DFT results

Q: What does B2GP-PLYP-D3(BJ)//ωB97X-D3(BJ) give for the gas-phase dissociative electron attachment e⁻ + IrF2(OH) → IrF2 + OH⁻ (remark: not checked against measurements)?
A: The thermochemical reaction threshold ΔE(0 K) is 0.86 eV.

Q: What does PBE0-D3(BJ)//ωB97X-D3(BJ) give for the gas-phase dissociative ionization e⁻ + 1-C4F8 → CF3CF2CFCF + F⁺ + 2 e⁻ (parent molecule: octafluoro-1-butene)?
A: The thermochemical reaction threshold ΔE(0 K) is 22.76 eV.

Q: What does r2SCAN-D4//ωB97X-D3(BJ) give for the BF2 + Br⁻ channel of DEA to gaseous BF2Br (remark: not checked against measurements)?
A: The thermochemical reaction threshold ΔE(0 K) is 1.00 eV.

Q: What does B2GP-PLYP-D3(BJ)//ωB97X-D3(BJ) give for the gas-phase dissociative electron attachment e⁻ + MoMeF → MoF + CH3⁻ (remark: not checked against measurements)?
A: The thermochemical reaction threshold ΔE(0 K) is 2.49 eV.

Q: What does B2GP-PLYP-D3(BJ)//ωB97X-D3(BJ) give for the gas-phase dissociative electron attachment e⁻ + Rh(CO)4 → Rh(CO)3⁻ + CO (remark: not checked against measurements)?
A: The thermochemical reaction threshold ΔE(0 K) is -1.65 eV.

Task: estimate the PBE0-D3(BJ)//ωB97X-D3(BJ) result for the BCl(NH2)⁻ + Cl dissociation channel of electron attachment to an isolated BCl2(NH2) molecule (remark: not checked against measurements).
Answer: thermochemical reaction threshold ΔE(0 K) 4.61 eV

Q: What does r2SCAN-D4//ωB97X-D3(BJ) give for the formation of the loosely bound complex GaH(OH2)⁻ and a free H atom by DEA to GaH2(OH2) in the gas phase (remark: not checked against measurements)?
A: The thermochemical reaction threshold ΔE(0 K) is 1.52 eV.

Q: What does PBE0-D3(BJ)//ωB97X-D3(BJ) give for the gas-phase dissociative ionization e⁻ + TeCl(OEt) → TeCl + OEt⁺ (rearranged) + 2 e⁻ (remark: not checked against measurements)?
A: The thermochemical reaction threshold ΔE(0 K) is 8.48 eV.

Task: estimate the B2GP-PLYP-D3(BJ)//ωB97X-D3(BJ) result for the gas-phase dissociative ionization e⁻ + GeH3(OtBu) → GeH2(OtBu) + H⁺ + 2 e⁻ (remark: not checked against measurements).
Answer: thermochemical reaction threshold ΔE(0 K) 17.00 eV

Q: What does PBE0-D3(BJ)//ωB97X-D3(BJ) give for the gas-phase dissociative ionization e⁻ + Ti(NCO)(OMe)3 → Ti(NCO)(OMe)2 + OCH3⁺ (rearranged) + 2 e⁻ (remark: not checked against measurements)?
A: The thermochemical reaction threshold ΔE(0 K) is 11.23 eV.

Task: estimate the r2SCAN-D4//ωB97X-D3(BJ) result for the gas-phase dissociative electron attachment e⁻ + V(vinyl)Cl3 → V(vinyl)Cl2⁻ (rearranged) + Cl (remark: not checked against measurements).
Answer: thermochemical reaction threshold ΔE(0 K) 1.60 eV

Q: What does r2SCAN-D4//ωB97X-D3(BJ) give for the gas-phase dissociative electron attachment e⁻ + SiCl3(OSiH3) → SiCl2(OSiH3)⁻ + Cl (remark: not checked against measurements)?
A: The thermochemical reaction threshold ΔE(0 K) is 2.22 eV.

Q: What does B2GP-PLYP-D3(BJ)//ωB97X-D3(BJ) give for the gas-phase ion-pair formation e⁻ + Ta(NtBu)H3 → TaH3⁻ + NtBu⁺ (rearranged) + e⁻ (remark: not checked against measurements)?
A: The thermochemical reaction threshold ΔE(0 K) is 12.24 eV.

Task: estimate the r2SCAN-D4//ωB97X-D3(BJ) result for dissociative ionization of gaseous CH2FCN into CH2CN + F⁺ + 2 e⁻ by electron impact (parent molecule: fluoroacetonitrile).
Answer: thermochemical reaction threshold ΔE(0 K) 21.46 eV

Task: estimate the r2SCAN-D4//ωB97X-D3(BJ) result for the BO + O⁻ channel of DEA to gaseous BO2 (remark: not checked against measurements).
Answer: thermochemical reaction threshold ΔE(0 K) 4.30 eV

Task: estimate the CCSD(T)//ωB97X-D3(BJ) result for the gas-phase DI channel e⁻ + OCH2CF3 → 2e⁻ + CF3CHO⁺ + H (parent molecule: 2,2,2-trifluoroethoxyl radical) (remark: not checked against measurements).
Answer: thermochemical reaction threshold ΔE(0 K) 12.15 eV

Task: estimate the r2SCAN-D4//ωB97X-D3(BJ) result for ion-pair production in the gas phase (e + CClI → CI⁺ + Cl⁻ + e) (remark: not checked against measurements).
Answer: thermochemical reaction threshold ΔE(0 K) 8.59 eV

Q: What does B2GP-PLYP-D3(BJ)//ωB97X-D3(BJ) give for the gas-phase dissociative electron attachment e⁻ + AlH(OH) → AlH⁻ + OH (remark: not checked against measurements)?
A: The thermochemical reaction threshold ΔE(0 K) is 3.95 eV.

Q: What does ωB97M-V//ωB97X-D3(BJ) give for the gas-phase dissociative ionization e⁻ + SnH2(OMe) → SnH(OMe)⁺ + H + 2 e⁻ (remark: not checked against measurements)?
A: The thermochemical reaction threshold ΔE(0 K) is 10.08 eV.

Task: estimate the r2SCAN-D4//ωB97X-D3(BJ) result for the gas-phase ion-pair formation e⁻ + OsOF3 → OsF3⁺ + O⁻ + e⁻ (remark: not checked against measurements).
Answer: thermochemical reaction threshold ΔE(0 K) 13.79 eV

Task: estimate the ωB97M-V//ωB97X-D3(BJ) result for dissociative ionization of gaseous CF3CO into CF3C + O⁺ + 2 e⁻ by electron impact (parent molecule: trifluoroacetyl radical) (remark: not checked against measurements; unsure, as CCSD(T) disagrees).
Answer: thermochemical reaction threshold ΔE(0 K) 21.84 eV

Q: What does ωB97M-V//ωB97X-D3(BJ) give for the gas-phase dissociative ionization e⁻ + CuF → Cu + F⁺ + 2 e⁻ (remark: not checked against measurements)?
A: The thermochemical reaction threshold ΔE(0 K) is 21.64 eV.

Q: What does CCSD(T)//ωB97X-D3(BJ) give for the gas-phase EI fragmentation pathway Rh(CO)3 + e⁻ → [Rh(CO)2]⁺ + CO + 2e⁻ (remark: not checked against measurements; a ground state's spin is unsure)?
A: The thermochemical reaction threshold ΔE(0 K) is 9.14 eV.

Task: estimate the CCSD(T)//ωB97X-D3(BJ) result for the gas-phase dissociative ionization e⁻ + BH3(CO) → BH3 + CO⁺ + 2 e⁻ (remark: not checked against measurements).
Answer: thermochemical reaction threshold ΔE(0 K) 14.95 eV